compound & space group & theory & remark & mixing energy relative to In$_3$PAsSb and In$_3$PAsBi in the Imm2 structure [meV/atom] \\
\hline
monoclinic As$_2$BiIn$_6$P$_2$Sb & C2, No. 5 & revPBE+D3 & doubtful: it includes the strain energy of another functional's geometry & 0.736 \\